Compound	Case	Theory	Remark	²⁷Al Fermi contact coupling A_iso [MHz]	b(²⁷Al) = (A_∥ − A_iso)/2 [MHz]
theta-Al₂O₃	defect pair of N on the O site and an Al vacancy, charge +1, spin 1/2, on the Al site with 4 O at a mean 1.77 Å and the O site with 3 Al at a mean 1.83 Å, about C1 symmetry, nucleus: Al with 6 O at 1.85 to 2.00 Å, part of the defect, 2.73 Å from the atom with the most spin	DD-PBE0 on HSE06 geometries	the isotropic part lacks core polarization	-0.41	0.76